O7 Sc2 Si1 Zr1 (space group Cmc2₁) by SevenNet-0+D3(BJ) (machine-learned potential) (remark: without LO-TO splitting) -> highest phonon wavenumber at q = 0 (without LO–TO splitting) 964 1/cm
P1 Ta1 (space group P6̄m2) by DFT (PBEsol) -> elastic stiffness constant C33 447.9 GPa, elastic stiffness constant C44 215.4 GPa, Poisson's ratio (Hill) 0.243, longitudinal sound speed in the polycrystalline material 5.898 km s⁻¹, transverse elastic wave velocity in the polycrystal 3.435 km s⁻¹, Debye temperature (elastic) 455.1 K
As1 Cl1 F4 Sn4 (space group Cm) by rev-vdW-DF2 -> lattice constant a 9.525 Å, length of lattice vector b 7.695 Å, unit-cell edge length c 5.804 Å, crystallographic density D_x 5.178 g/cm³, average nearest-neighbor distance 2.333 Å, lattice parameter β (conventional cell) 94.57 degrees
Ge1 Si3 W2 (space group Cmmm), uniaxial [100] strain of -3% by r2SCAN meta-GGA -> cell volume per atom 13.6 Å^3/atom